Ru-Rh-Co compound RuRh2Co2 (P3m1), Fe_{Co} defect (next to 12 Co), 25% Fe-doped | HSE06 hybrid DFT (remark: doubtful: the cell isn't fully relaxed) | density of states within about 0.4 eV of the Fermi level: 0.584 states/eV per atom | spin polarisation near the Fermi level: -1.85 % | net spin moment of the cell: 13.09 μB | largest spin moment on one atom: 3.293 μB
La-Y-Ni-Cu compound LaYNiCu (Amm2) | TASK | calculated band gap: 0.00 eV
cubic FeZrF6, V_{F} (q = 0) defect, 32-atom supercell | r2SCAN meta-GGA | net spin moment of the cell: 15 μB | largest spin moment on one atom: 3.586 μB
TaRu3Ge2, (101) film, about 11 Å thick (on the ordered crystal's own axes), with Ni for the outermost Ru | HSE06 hybrid DFT | work function: 4.90 eV
magnesium vanadium oxide (MgVO3) (Cmcm) | r2SCAN+D3(BJ)-ATM | largest spin moment on one atom: 0.779 μB
vanadium disilicide (I4/mmm), H_{i} (q = 0) defect, 27-atom supercell | r2SCAN meta-GGA | largest shift of a host atom: 0.154 Å
Mg3SeTe2 (Cc), (010) face, d_slab = 13.3 Å | PET-MAD-S 1.6 (machine-learned potential) | surface energy: 0.45 J/m²
alpha-plumbous oxide, In_{Pb} defect, 1 out of 16 | DFT-LDA | net spin moment of the cell: 1 μB | largest spin moment on one atom: 0.389 μB
Mg-In-Ga compound Mg9InGa2 (P4/mmm) | r2SCAN-L | density of states within about 0.4 eV of the Fermi level: 0.395 states/eV per atom
SrPt2Si (P6222) | PET-OMAD-S (machine-learned potential) (remark: without LO-TO splitting) | top optical phonon: 467 cm⁻¹
Mo-Co compound MoCo5 (P-62m) | DFT (PBEsol) | density of states within about 0.2 eV of the Fermi level: 1.067 states/eV per atom | spin polarisation near the Fermi level: -16.61 % | shear modulus (Hill average): 131.2 GPa | Young's modulus (Hill average): 338.7 GPa | elastic constant C11: 443.9 GPa | elastic constant C12: 194.3 GPa
zirconium tin selenide (ZrSnSe4) (Imm2) | r2SCAN+rVV10 | energy of formation: -0.95 eV per atom